{"formula": "La6As3P", "sg": "Cm", "xc": "HISS", "density of states within about 0.2 eV of the Fermi level [states/eV per atom]": 0.417}
{"formula": "NbSiC", "sg": "No. 129", "xc": "HISS", "density of states within about 0.2 eV of the Fermi level [states/eV per atom]": 0.387}
{"formula": "Zr2MgIn", "sg": "No. 65", "xc": "AM05", "density of states within about 0.2 eV of the Fermi level [states/eV per atom]": 0.811, "mean Fermi velocity [10⁵ m/s]": 3.332}
{"formula": "SrPt2Ga3", "sg": "No. 191", "xc": "mBEEF", "density of states within about 0.2 eV of the Fermi level [states/eV per atom]": 0.577}